Simulation summary

r2SCAN meta-GGA run on NiIrO3 (R3c) finished: ΔH_f = -0.91 eV per atom
r2SCAN meta-GGA run on LaY2Ni2CuSi5Se (Pmmn) finished: G = 59 GPa, Young's modulus (Y) = 148 GPa
r2SCAN meta-GGA run on ZnFeSi2N4 (P21) finished: total magnetic moment per atom = 0.00 μB per atom
r2SCAN meta-GGA run on Ni2PtAl3 (P-3m1) finished: ΔH_f = -0.79 eV per atom
r2SCAN meta-GGA run on IrS2 (P-1) finished: incompressibility = 46 GPa
r2SCAN meta-GGA run on K2Pb3O4 (P1), neutral Pb vacancy, Pb-rich finished: formation enthalpy = 2.38 eV
r2SCAN meta-GGA run on MgNi4Sn (F-43m), interstitial C finished: interstitial carbon binding energy = -1.54 eV, volume occupied by a single inserted C atom = 9.1 Å³, M_tot(host cell + one C atom) − M_tot(host cell) = 0.00 μB
HSE06 hybrid DFT run on Cr2SnF8 (P-1) finished: calculated minimum direct energy gap = 3.93 eV
r2SCAN meta-GGA run on AcInO3 (Pnma) finished: clamped-ion dielectric permittivity ε(∞) = 4.39, lowest optical phonon frequency at Γ = 63 cm⁻¹, highest Γ-point phonon frequency including LO–TO splitting = 620 cm⁻¹
band alignment (HSE06, as a correction to r2SCAN+rVV10) run on MgTi2O2(AsO4)2 (P21/c), (100) surface, against: Si finished: HSE06 electron injection barrier from silicon at the most stable face = -0.05 eV, HSE06 hole injection barrier from silicon at the most stable surface = 4.04 eV, HSE06 limiting injection barrier from Si = -0.05 eV
the study of a defect (r2SCAN, against HSE06's band edges, with one trapped carrier's self-interaction removed) run on KTlAl2As4S10 (P1), Ge substituting for As (Ge_As) finished: dopant formation energy at mid-gap = 1.03 eV
r2SCAN+U run on SrLaPrCo2ThO8 (P4mm) finished: volume = 14.2 A^3/atom
HSE06 hybrid DFT run on Al2HfO5 (Cmcm) finished: ΔH_f = -3.25 eV per atom
r2SCAN meta-GGA run on La2AlN3 (C2/c) finished: G = 66 GPa, Young's modulus (Y) = 171 GPa
r2SCAN meta-GGA run on MgAl4B2O10 (P2_1/c) finished: total magnetic moment per atom = 0.00 μB per atom
r2SCAN meta-GGA run on Hf2Ta13Hg3 (Cmm2) finished: incompressibility = 154 GPa